Simulation summary

According to HSE06 hybrid DFT, ReO3-type scandium(III) fluoride has a calculated band gap of 8.81 eV.

At the HSEsol level, CuHgMn₂O₆ (P1̄) shows a calculated band gap of 2.62 eV.

At the r2SCAN meta-GGA level, Ag₅Au₄Sn (P1̄) shows a calculated band gap of 0.00 eV.

According to HSE06 hybrid DFT, luzonite-type Ga₀.₇₅Al₀.₂₅As has a calculated band gap of 1.66 eV. Measurements on Ga0.75Al0.25As (alloy, F-43m) find a band gap of 1.81 eV (film, 300 K, direct, reflectivity).

At the HSE06 hybrid DFT level, Ba₅Nb₂O₁₁ (C2/c) shows a calculated band gap of 4.24 eV.

At the optB86b-vdW level, Sr2H2Te (I4/mmm) shows a calculated band gap of 1.70 eV.

At the DD-RSH-CAM with spin-orbit coupling level, InLuO₃ (R3̄) shows a calculated band gap of 5.63 eV.

According to r2SCAN0, Ca₃MgO₄ (Cmmm) has a calculated band gap of 6.73 eV.

According to DD-RSH-CAM with spin-orbit coupling, Mg4ZnO5 (I4/m) has a calculated band gap of 7.21 eV.

According to DD-r2SCANH with spin-orbit coupling, MgCdTe2 (R3m) has a calculated band gap of 2.37 eV.

According to HSE06 hybrid DFT, SrPo (Fm-3m) has a calculated band gap of 2.25 eV.

At the HSE06 hybrid DFT level, Pb2As3O6Br (P21/m) shows a calculated band gap of 4.30 eV.

According to HSE06 hybrid DFT, LaNaO₇Ta₂ (I4̄m2) has a calculated band gap of 3.85 eV.

At the HSE06 hybrid DFT level, O₃SnZr (R3̄) shows a calculated band gap of 3.17 eV.

At the HSE06 hybrid DFT level, Li2SrGeO4 (I-42m) shows a calculated band gap of 6.04 eV.

At the HSE06 hybrid DFT level, ordered Ga₀.₅Al₀.₅As₀.₅P₀.₅ (R3m) shows a calculated band gap of 2.07 eV.